DFT results

- Mo2CrIr5 (space group Amm2), neutral Mo-on-Ir antisite (site 2 of 3), 32-atom cell: r²SCAN mean outward shift of the defect site's first shell of neighbours 0.004 Å, largest shift of a host atom 0.040 Å
- GaHf2N (space group R-3m, #166), (11-20) facet, 7.9 Å film: r²SCAN surface energy 2.01 J/m²
- Ga2AuAgZrMg2 (space group P2/m, #10): r²SCAN mean distance from Au to its 11 nearest neighbours 2.903 Å, mean distance from Ag to its 11 nearest neighbours 2.903 Å
- AlGaInN2P (space group C2, #5): SevenNet-l3i5 (machine-learned potential) volume 15.4 Å³ per atom
- AuAg4Al (space group Cmmm), (100) surface, 7.8 Å film: LDA work function 4.76 eV
- TiGeO4 (space group I-4m2, #119), (100) facet, 3.7 Å film: HSE06 electron affinity 4.08 eV
- V15W (space group Cmmm), Ti substituting for V (site 4 of 7), 3.33% Ti: BEEF-vdW density of states within about 0.4 eV of the Fermi level 1.651 states/eV per atom
- Al4Pd3Ca2Ge (space group P-4m2, #115), Y_Ca, 1 in 8: r²SCAN density of states within about 0.4 eV of the Fermi level 0.433 states/eV per atom
- AlIr5Mg2B2 (space group P4/mbm, #127): HSE06 density of states within about 0.4 eV of the Fermi level 0.199 states/eV per atom
- Sn3GeSe4S4 (space group P1, #1): TM mean electron mass 0.28 electron masses
- PdPt4Ag3 (space group Amm2): PET-OMAD-S (machine-learned potential) volume 15.4 Å³ per atom
- SnGaAg2Sr (space group Imm2, #44), (010) facet, 4.5 Å film: BLYP calculated band gap 0.00 eV
- NbTa2VC4 (space group R3m, #160), (11-20) facet, 6.2 Å film: HSE06 calculated band gap 0.00 eV
- Ni2Pt (space group C2/m, #12): PBEsol net moment 0.55 μB per atom
- CrSc6Te2 (space group P-62m, #189), I_Te, 1 in 6: r²SCAN substitution energy 1.46 eV
- Ag7ZnPt (space group Imm2, #44): r²SCAN density 11.28 g/cm³, mean distance to the nearest neighbour 2.780 Å, lattice constant a 4.086 Å, lattice constant b 8.591 Å, lattice constant c 8.519 Å, mean distance from Zn to its 12 nearest neighbours 2.848 Å
- Mn2B (space group I4/mcm): SOGGA density of states within about 0.4 eV of the Fermi level 0.959 states/eV per atom
- ZnCo2Si (space group P4/mmm, #123): PBEsol (remark: without LO-TO splitting) top optical phonon 397 cm⁻¹
- Al2NP (space group Cm, #8), Ge_P (site 1 of 2), 1 in 8: r²SCAN+rVV10 (remark: doubtful) net spin moment of the cell 0.333 μB, largest spin moment on one atom 0.069 μB
- Sc2SbS (space group Pnma, #62), (100) facet, 9.9 Å film: EV93 density of states within about 0.2 eV of the Fermi level 0.534 states/eV per atom
- Pd (space group Fm-3m, #225), (311) facet, 10.5 Å film: CHGNet 0.3.0 (machine-learned potential) surface energy 1.19 J/m² [experimental value: Pd (fcc, Fm-3m): mean surface energy 2.1 J/m²]
- CaNiAgGe (space group P4/nmm), (100) surface, 7.9 Å film: r²SCAN surface energy 0.86 J/m²
- Mo2Ta6Hf (space group C2/m, #12), (100) facet, 9.8 Å film: r²SCAN mean distance to the nearest neighbour 2.717 Å, distance between the film's outermost nuclei 8.278 Å, shortest distance between two atoms 2.555 Å
- Zn3CdO4 (space group R-3m, #166): MACE-MPA-0 (machine-learned potential) bulk modulus 159 GPa
- Cd4Se3Te (space group Pc), Sb substituting for Se (site 1 of 3), 1 in 12: TASK (remark: doubtful) net spin moment of the cell 0.999 μB
- Ni2Fe3 (space group Pmna, #53), (001) facet, 11.3 Å film: r²SCAN surface energy 2.23 J/m²
- Au3Ba4 (space group R-3m, #166), (0001) facet, 9.1 Å film: r²SCAN+rVV10 surface energy 0.43 J/m²
- YLa4Se5 (space group I4/mmm, #139): PBEsol (remark: without LO-TO splitting) top optical phonon 196 cm⁻¹
- HfZrAu2Ge4 (space group P4mm), neutral Hf vacancy, 32-atom cell: r²SCAN density of states within about 0.4 eV of the Fermi level 0.413 states/eV per atom
- Ge3Si (space group I-42d, #122), (110) facet, 7.9 Å film, hydrogen-capped: HISS calculated smallest direct gap 2.099 eV
- LaY2RhPd2Sn3 (space group Amm2), (010) surface, 19.4 Å film: AM05 density of states within about 0.2 eV of the Fermi level 0.518 states/eV per atom
- B2 YbZn (space group Pm-3m): PBEsol density of states within about 0.4 eV of the Fermi level 4.392 states/eV per atom